{"compound": "WCrSi4", "space_group": "C2/m", "method": "LDA", "near-Fermi-level density of states (DOS, window half-width ≈ 0.4 eV) [states/eV per atom]": 0.183}
{"compound": "Ta2WMoP4", "space_group": "Cm, No. 8", "method": "PBEsol", "near-Fermi-level density of states (DOS, window half-width ≈ 0.4 eV) [states/eV per atom]": 0.400}
{"compound": "LiAg2Au", "space_group": "Fmmm, No. 69", "method": "LDA", "near-Fermi-level density of states (DOS, window half-width ≈ 0.4 eV) [states/eV per atom]": 0.263, "ΔH_mix relative to LiAg3 (I4/mmm) and LiAu3 (I4/mmm) [meV atom⁻¹]": -32.11}
{"compound": "SrCuSb", "space_group": "P63/mmc, No. 194", "method": "LDA", "remark": "doubtful", "near-Fermi-level density of states (DOS, window half-width ≈ 0.4 eV) [states/eV per atom]": 0.139}